Calculated properties

Formula; Symmetry; Case; Method; Remark; Result
Pt2Mg3; P-3m1; -; r²SCAN; -; "elastic constant C33 175.2 GPa; elastic constant C44 40.08 GPa; Poisson's ratio (Hill average) 0.310; longitudinal speed of sound in a polycrystal 4.224 km/s; transverse speed of sound in a polycrystal 2.215 km/s; elastic Debye temperature 279.7 K"
Ba3W2O9; R-3m; -; r²SCAN; -; "elastic constant C33 168.0 GPa; elastic constant C44 51.65 GPa; Poisson's ratio (Hill average) 0.266; longitudinal speed of sound in a polycrystal 5.005 km/s; transverse speed of sound in a polycrystal 2.828 km/s; elastic Debye temperature 386.2 K"
Ca2Li2STeF2; P4mm; -; rev-vdW-DF2; -; "elastic constant C33 80.44 GPa; elastic constant C44 25.10 GPa; Poisson's ratio (Hill average) 0.263; longitudinal speed of sound in a polycrystal 5.099 km/s; transverse speed of sound in a polycrystal 2.894 km/s; elastic Debye temperature 368.2 K"
TaCu2Al; P4/mmm; -; HSE; -; "elastic constant C33 182.6 GPa; elastic constant C44 122.4 GPa; Poisson's ratio (Hill average) 0.284; longitudinal speed of sound in a polycrystal 5.090 km/s; transverse speed of sound in a polycrystal 2.794 km/s; elastic Debye temperature 384.8 K"
MgCoNi3O8; R-3m; -; GGA-PBEsol; -; "elastic constant C33 111.9 GPa; elastic constant C44 31.20 GPa; Poisson's ratio (Hill average) 0.273; longitudinal speed of sound in a polycrystal 6.147 km/s; transverse speed of sound in a polycrystal 3.433 km/s; elastic Debye temperature 528.0 K"
Si3C2Sn; P3m1; -; HSE; -; "elastic constant C33 345.5 GPa; elastic constant C44 77.91 GPa; Poisson's ratio (Hill average) 0.228; Vickers hardness (empirical estimate) 13.49 GPa; longitudinal speed of sound in a polycrystal 7.815 km/s; transverse speed of sound in a polycrystal 4.640 km/s"
Y2GeC; P63/mmc; -; r²SCAN; -; "elastic constant C33 189.6 GPa; elastic constant C44 58.56 GPa; Poisson's ratio (Hill average) 0.226; longitudinal speed of sound in a polycrystal 5.674 km/s; transverse speed of sound in a polycrystal 3.376 km/s; elastic Debye temperature 403.9 K"
K3ClBr2; P-3m1; -; r²SCAN; -; "elastic constant C33 24.36 GPa; elastic constant C44 13.83 GPa; Poisson's ratio (Hill average) 0.269; longitudinal speed of sound in a polycrystal 3.402 km/s; transverse speed of sound in a polycrystal 1.911 km/s; elastic Debye temperature 194.7 K"
Sn6N6TeS2; P-31m; -; GGA-PBEsol; -; "elastic constant C33 175.8 GPa; elastic constant C44 15.80 GPa; Poisson's ratio (Hill average) 0.395; longitudinal speed of sound in a polycrystal 4.732 km/s; transverse speed of sound in a polycrystal 1.972 km/s; elastic Debye temperature 264.7 K"
LuOI; P4/nmm; on the lattice of NpOI; rVV10; -; "elastic constant C33 23.30 GPa; elastic constant C44 8.02 GPa; Poisson's ratio (Hill average) 0.200"
Hf3ZrN2Te2; P3m1; -; r²SCAN; -; "elastic constant C33 278.8 GPa; elastic constant C44 87.23 GPa; Poisson's ratio (Hill average) 0.272; longitudinal speed of sound in a polycrystal 4.831 km/s; transverse speed of sound in a polycrystal 2.704 km/s; elastic Debye temperature 346.6 K"
SiGe; P63mc; -; HSE; -; "elastic constant C33 192.7 GPa; elastic constant C44 55.02 GPa; Poisson's ratio (Hill average) 0.202; Vickers hardness (empirical estimate) 9.576 GPa; longitudinal speed of sound in a polycrystal 6.590 km/s; transverse speed of sound in a polycrystal 4.025 km/s"
Hf2CAs; P63/mmc; -; HSE; -; "elastic constant C33 349.1 GPa; elastic constant C44 160.9 GPa; Poisson's ratio (Hill average) 0.228; longitudinal speed of sound in a polycrystal 5.434 km/s; transverse speed of sound in a polycrystal 3.224 km/s; elastic Debye temperature 423.5 K"
V3Pd2Pt; P4/mmm; -; GGA-PBEsol; doubtful; elastic constant C33 378.2 GPa
CsRbOsO4; I-4; -; HSE; -; "elastic constant C33 17.92 GPa; elastic constant C44 2.11 GPa; Poisson's ratio (Hill average) 0.390"
Ba2CoLiN; P4/mmm; on the lattice of Ba2CoAgN; BEEF-vdW; -; "elastic constant C33 184.1 GPa; elastic constant C44 16.70 GPa; largest spin moment on one atom 0.000 μB; Poisson's ratio (Hill average) 0.270; longitudinal speed of sound in a polycrystal 4.019 km/s; transverse speed of sound in a polycrystal 2.254 km/s"
SrTe3; P-421m; -; vdW-DF3-opt2; -; "elastic constant C33 66.32 GPa; elastic constant C44 22.28 GPa; Poisson's ratio (Hill average) 0.254; longitudinal speed of sound in a polycrystal 3.226 km/s; transverse speed of sound in a polycrystal 1.853 km/s; elastic Debye temperature 192.9 K"
Nb2Se; P4/nmm; -; rVV10; -; "elastic constant C33 72.32 GPa; elastic constant C44 20.68 GPa; Poisson's ratio (Hill average) 0.274"
CaTl2Bi2; P63/mmc; -; HSE; -; "elastic constant C33 46.44 GPa; elastic constant C44 11.53 GPa; Poisson's ratio (Hill average) 0.303; longitudinal speed of sound in a polycrystal 2.430 km/s; transverse speed of sound in a polycrystal 1.292 km/s; elastic Debye temperature 129.7 K"
W5SiN6; P3m1; -; r²SCAN; -; "elastic constant C33 603.4 GPa; elastic constant C44 71.69 GPa; Poisson's ratio (Hill average) 0.381; longitudinal speed of sound in a polycrystal 5.736 km/s; transverse speed of sound in a polycrystal 2.515 km/s; elastic Debye temperature 377.4 K"
ZrTe2; P63mc; -; r²SCAN+D3(BJ); -; "elastic constant C33 33.74 GPa; elastic constant C44 8.04 GPa; Poisson's ratio (Hill average) 0.242"
FeAlGe; P4/nmm; -; vdW-DF3-opt1; -; "elastic constant C33 286.8 GPa; elastic constant C44 67.88 GPa; Poisson's ratio (Hill average) 0.259; longitudinal speed of sound in a polycrystal 6.351 km/s; transverse speed of sound in a polycrystal 3.622 km/s; elastic Debye temperature 496.7 K"
Nb4W5; P-3m1; -; GGA-PBEsol; -; "elastic constant C33 373.8 GPa; elastic constant C44 112.0 GPa; Poisson's ratio (Hill average) 0.327; longitudinal speed of sound in a polycrystal 5.174 km/s; transverse speed of sound in a polycrystal 2.623 km/s; elastic Debye temperature 344.6 K"
Hf6N6TeS2; P-31m; -; HSE; -; "elastic constant C33 277.1 GPa; elastic constant C44 94.79 GPa; Poisson's ratio (Hill average) 0.281; longitudinal speed of sound in a polycrystal 5.321 km/s; transverse speed of sound in a polycrystal 2.937 km/s; elastic Debye temperature 395.2 K"
Pb2MgSi2O7; P-421m; on the lattice of Ca2MgSi2O7; GGA-PBEsol; -; "elastic constant C33 163.6 GPa; elastic constant C44 47.90 GPa; Poisson's ratio (Hill average) 0.333; longitudinal speed of sound in a polycrystal 4.943 km/s; transverse speed of sound in a polycrystal 2.476 km/s; elastic Debye temperature 354.4 K"
CrW2CN2; I4/mmm; -; GGA-PBEsol; -; "elastic constant C33 530.5 GPa; elastic constant C44 109.0 GPa; Poisson's ratio (Hill average) 0.302; longitudinal speed of sound in a polycrystal 6.613 km/s; transverse speed of sound in a polycrystal 3.519 km/s; elastic Debye temperature 550.1 K"
PdNiSi; P4/nmm; -; GGA-PBEsol; -; "elastic constant C33 367.6 GPa; elastic constant C44 84.09 GPa; Poisson's ratio (Hill average) 0.335; longitudinal speed of sound in a polycrystal 6.016 km/s; transverse speed of sound in a polycrystal 3.000 km/s; elastic Debye temperature 432.8 K"
In2B2PSb3; P-4m2; -; r²SCAN; -; "elastic constant C33 125.3 GPa; elastic constant C44 46.27 GPa; Poisson's ratio (Hill average) 0.265; Vickers hardness (empirical estimate) 6.034 GPa; longitudinal speed of sound in a polycrystal 4.702 km/s; transverse speed of sound in a polycrystal 2.659 km/s"
LiNbO3-type ZnSnO3; -; -; GGA-PBEsol; -; "elastic constant C33 246.7 GPa; elastic constant C44 71.23 GPa; Poisson's ratio (Hill average) 0.317; longitudinal speed of sound in a polycrystal 6.462 km/s; transverse speed of sound in a polycrystal 3.345 km/s; elastic Debye temperature 496.5 K"
Nb3Si2; P4/mbm; -; HSE; -; "elastic constant C33 335.2 GPa; elastic constant C44 143.8 GPa; Poisson's ratio (Hill average) 0.253; longitudinal speed of sound in a polycrystal 7.313 km/s; transverse speed of sound in a polycrystal 4.207 km/s; elastic Debye temperature 555.6 K"
Lu2S2Te; P-3m1; -; GGA-PBEsol; -; "elastic constant C33 104.3 GPa; elastic constant C44 42.72 GPa; Poisson's ratio (Hill average) 0.339; longitudinal speed of sound in a polycrystal 3.746 km/s; transverse speed of sound in a polycrystal 1.849 km/s; elastic Debye temperature 213.1 K"
Nb10Pb7; P-31m; -; GGA-PBEsol; -; "elastic constant C33 133.9 GPa; elastic constant C44 58.10 GPa; Poisson's ratio (Hill average) 0.323; longitudinal speed of sound in a polycrystal 3.976 km/s; transverse speed of sound in a polycrystal 2.031 km/s; elastic Debye temperature 247.1 K"